Simulation summary

Calculations on a V_O–H complex near the m-HfO₂(001)/a-SiO₂ interface (at a depth of 0.6 Å in amorphous SiO₂ from interface 1) with TASK (remark: one site in one model; a metastable level in HSE06; the passivant doesn't stay bonded at the defect; the same calculation in HSE06 missed its lab check) yield a Fermi level above the monoclinic HfO₂ VBM at which charge states +2 and +1 have equal formation energy of 1.20 eV.